Simulation summary

A gain peak (mostly the O-H stretch of OH bonded to Si) in the infrared difference spectrum (after less before, reacting groups only, field normal to the surface, 20 cm-1 line width) of the step O-H* + O-HfI3* → (O)2HfI2* + HI (earlier: HfI4 binds at O-H and loses I as HI) on amorphous SiO2 with a surface OH density of 4.1 nm⁻² (cell area 1.5 nm²) was studied in r²SCAN+rVV10 (remark: not checked against measurements; one small patch, and a learned potential made the glass; the product may have lower forms), where its infrared intensity gained (per cell, as that of one line of the same height) equals 14 km/mol.